DFT results

Ta3Nb3CN2 (P3)
functional: r2SCAN meta-GGA
heat of formation: -1.0 eV atom⁻¹

Si6Ge3CSn2 (Cm)
functional: RPBE
remark: doubtful: it includes the strain energy of another functional's geometry
heat of formation: 0.3 eV atom⁻¹

Nb5C2N3 (P-6m2)
functional: DFT (PBEsol)
heat of formation: -0.9 eV atom⁻¹

CuZnAsBr (R3m), two-dimensional crystal, 1 layer
functional: r2SCAN meta-GGA
remark: doubtful: it includes the strain energy of another functional's geometry
heat of formation: -0.3 eV atom⁻¹

ordered Sn0.5Si0.25Ge0.25Se0.5S1.5, two-dimensional crystal
functional: PBEsol+D3(BJ)
heat of formation: -0.4 eV atom⁻¹

CsCrAs2Te7 (C2)
functional: DFT-LDA
remark: doubtful: it includes the strain energy of another functional's geometry
heat of formation: 0.0 eV atom⁻¹

zinc metasilicate (Imm2)
functional: DFT (PBE)
heat of formation: -2.0 eV atom⁻¹
measured: ZnSiO3 (phase not stated): formation enthalpy -1262 kJ/mol

AgInSe2 (P4/nmm)
functional: DFT (PBEsol)
heat of formation: -0.3 eV atom⁻¹
measured: AgInSe2 (I-42d): formation enthalpy -241.8 kJ/mol

ordered Sc0.75Ga0.25N (Pm-3m)
functional: PET-OMAD-S (machine-learned potential)
heat of formation: -1.6 eV atom⁻¹

ordered PtGe0.375Si0.625 (Cm)
functional: r2SCAN meta-GGA
heat of formation: -0.6 eV atom⁻¹

ordered Sn0.25Ge0.75S1.25Se0.75 (Cm)
functional: SevenNet-l3i5 (machine-learned potential)
heat of formation: -0.2 eV atom⁻¹

RuCoNi2Si8 (R-3m)
functional: PET-OMat-S (machine-learned potential)
heat of formation: -0.4 eV atom⁻¹

chalcopyrite magnesium silicon phosphide
functional: PET-OMat-S (machine-learned potential)
heat of formation: -0.4 eV atom⁻¹

La3Y3TaNbO14 (P1)
functional: DFT (PBE)
remark: doubtful: it includes the strain energy of another functional's geometry
heat of formation: -3.4 eV atom⁻¹

Sr4Hf2ZrSnO12 (P2/m)
functional: DFT (PBEsol)
heat of formation: -3.2 eV atom⁻¹

palladium(II) selenide (P6_3/mmc)
functional: PET-OMAD-S (machine-learned potential)
heat of formation: -0.3 eV atom⁻¹